First-principles data

the aqueous cleavage of the Al-O bond of Al(OH)2(H2O)-OAl(OH)2(H2O) (a cluster model of Al2O3) by HCl (3 further explicit waters, etchant at 1 mol/L, its parts already together, a path on which the metal first binds the new group) was studied in r2SCAN-D4/SMD//B3LYP-D4 (remark: this method missed its lab check; the change with temperature is unreliable; the vibrations don't confirm a saddle; the metal has fewer neighbors than in many solids, so may react far more easily than its film; the metal may hold too few waters; ωB97M-V's barriers on metals are below measured ones; forms with a further bridge, which can be much lower, were left out), where its log10 of the Eyring rate per bond in s⁻¹ (80 °C, 1 mol/L of preassociated etchant) equals 4.9.
Within r2SCAN-D4/SMD//B3LYP-D4, the aqueous cleavage of the Hf-O bond of Hf(OH)3-OTi(OH)3 (a cluster model of doped or mixed HfO2) by acid hydrolysis with H3O⁺ (3 further explicit waters, etchant at 1 mol/L, hydrolysis) (remark: this method missed its lab check; the change with temperature is unreliable; the metal has fewer neighbors than in many solids, so may react far more easily than its film; the metal may hold too few waters; ωB97M-V's barriers on metals are below measured ones; forms with a further bridge, which can be much lower, were left out) is found to have a log10 of the Eyring rate per bond in s⁻¹ (80 °C, 1 mol/L of etchant) of 3.6 and a log10 of the Eyring rate per bond in s⁻¹ (160 °C, 1 mol/L of etchant) of 5.1.
Within ωB97M-V/SMD//B3LYP-D4, the aqueous cleavage of the Hf-O bond of HfF3-OSi(OH)3 (a cluster model of a silicate of Hf) by HF2⁻ (3 further explicit waters, etchant at 1 mol/L, a path on which the metal first binds the new group) (remark: this method missed its lab check; the metal has fewer neighbors than in many solids, so may react far more easily than its film; the metal may hold too few waters; ωB97M-V's barriers on metals are below measured ones; forms with a further bridge, which can be much lower, were left out) is found to have a log10 of the Eyring rate per bond in s⁻¹ (25 °C, 1 mol/L of etchant) of 6.2.
Within ωB97M-V/C-PCM//B3LYP-D4, HCl-induced splitting of Y(OH)F(H<sub>2</sub>O)-OY(OH)<sub>2</sub>(H<sub>2</sub>O) (Y<sub>2</sub>O<sub>3</sub> model cluster) at its Y–O bond under aqueous conditions (3 further explicit waters, etchant at 1 mol/L, its parts already together, a path on which the metal first binds the new group) (remark: this method missed its lab check; the change with temperature is unreliable; the metal has fewer neighbors than in many solids, so may react far more easily than its film; the metal may hold too few waters; ωB97M-V's barriers on metals are below measured ones; forms with a further bridge, which can be much lower, were left out) is found to have a log10 of the Eyring rate per bond in s⁻¹ (80 °C, 1 mol/L of preassociated etchant) of 2.1.
Within LC-ωPBE-D3(BJ)/SMD//B3LYP-D4, aqueous Si–Si hydrolysis of the silicon model cluster SiH<sub>2</sub>(SiH<sub>3</sub>)–SiH<sub>3</sub> (1 further explicit water, in pure water, direct path with no adduct) (remark: this method missed its lab check; the change with temperature is unreliable) is found to have a log10 of the Eyring rate per bond in s⁻¹ (80 °C, in pure water) of -13.8 and a log10 of the Eyring rate per bond in s⁻¹ (160 °C, in pure water) of -10.0.
Within ωB97M-V/SMD//B3LYP-D4, the cleavage by aqueous HF of the P–O bond in the PSG cluster model PO(OH)<sub>2</sub>-OSi(OH)<sub>3</sub> (3 further explicit waters, etchant at 1 mol/L, associative path) (remark: this method missed its lab check; the change with temperature is unreliable) is found to have a log10 of the Eyring rate per bond in s⁻¹ (80 °C, 1 mol/L of etchant) of -5.0.
Si-O bond rupture in the Si(CF<sub>3</sub>)(OH)<sub>2</sub>-OSiH<sub>3</sub> model cluster by water in aqueous solution, representing a low-k film or a silane monolayer (3 further explicit waters, in pure water, associative path) was studied in r2SCAN-D4/SMD//B3LYP-D4 (remark: this method missed its lab check; the change with temperature is unreliable), where its log10 of the Eyring rate per bond in s⁻¹ (80 °C, in pure water) equals 5.7 and its log10 of the Eyring rate per bond in s⁻¹ (160 °C, in pure water) equals 5.4.
Within LC-ωPBE-D3(BJ)/SMD//B3LYP-D4, the aqueous cleavage of the Si-O bond of Si(OH)2-O in the ring Si(OH)2O(SiH2O)4 (a cluster model of SiO2) by HF with HCl (3 further explicit waters, etchant at 1 mol/L, its parts already together, associative path) (remark: this method missed its lab check; the change with temperature is unreliable) is found to have a log10 of the Eyring rate per bond in s⁻¹ (80 °C, 1 mol/L of preassociated etchant) of 2.3.